LDA gives Sb₂H₈IBr [#99] (remark: doubtful: it includes the strain energy of another functional's geometry) an energy of mixing from SbH4Br and SbH4I in the P4/nmm structure of 6.589 meV/atom.